First-principles data

MgCl2(0001) [P-3m1]/Rb2PtS2(011) [Immm] stack, lattice match 2 by r2SCAN+rVV10 with HSE06 band edges → valence offset (film less substrate) -5.60 eV, conduction offset (film less substrate) -1.01 eV
Pb2ZrTiO6(100) [I4mm] [perovskite (110)]/Si(100) [Fd-3m] stack by r2SCAN+rVV10 with HSE06 band edges → valence offset (film less substrate) -2.21 eV